Simulation summary

Pt₄Co₃Fe in I4/mmm, neutral Co-on-Fe antisite, vs. pure elements, 32 atoms/cell by DFT (r2SCAN) => formation energy E_f 0.61 eV